Simulation summary

HSE06 ΔSCF on r2SCAN geometries gives the Ga$_{Al}$-V$_{N}$ associate in AlN (aluminum nitride) (charge -1, atom: Al with 3 N at 1.90 to 1.96 Å, 1.8 Å from the defect) (remark: such values missed their lab check, which had only other elements) a core-level Al 2p binding-energy shift (relative to the perfect crystal) of -0.92 eV. r2SCAN ΔSCF predicts that the point defect Sb$_{Al}$ in alpha-alumina (charge +2, atom: Al with 6 O at 1.80 to 2.10 Å, 2.8 Å from the defect) (remark: such values missed their lab check, which had only other elements) has a core-level Al 2p binding-energy shift (relative to the perfect crystal) of 1.20 eV, an initial-state part of the Al 2p shift (relative to the perfect crystal) of 1.20 eV and a final-state (screening) part of the Al 2p shift (relative to the perfect crystal) of 0.00 eV.